{"formula": "amorphous HfO2 with 6.7 OH per nm²", "case": "reaction Ge2H6 → GeH2(GeH3)* + H*, 1.19 nm² cell, gas at 10 Pa", "xc": "transition-state theory on optB88-vdW//r2SCAN+rVV10", "remark": "r2SCAN+rVV10 missed its lab check on sticking probabilities; one patch of a glass that a learned potential made; other bonds change too; with estimated vibrations", "log10 of the rate constant of the reaction from the adsorbed state in s⁻¹ (250 °C)": -2.2}
{"formula": "pristine TiN(100)", "case": "reaction SiH3(NSi2H6) → SiH3* + NSi2H6* at a full inhibitor layer of butanethiol (bound by BuSH → C4H9S* + ½ H2; 5.6 per nm²), 1.78 nm² cell, gas at 10 Pa", "xc": "transition-state theory on rev-vdW-DF2//r2SCAN+rVV10", "remark": "not checked against measurements; from a constrained structure, not a true saddle; the inhibitors move aside, over an unknown barrier; the reference layer relaxed to a lower form; with estimated vibrations", "log10 of the rate constant of the reaction from the adsorbed state in s⁻¹ (250 °C)": -37.6}